Computed values

With r2SCAN, we obtain for Ag2GeSbS4 (110) (space group Pmn21, no. 31) (slab thickness = 10.3 Å) a calculated band gap of 1.64 eV.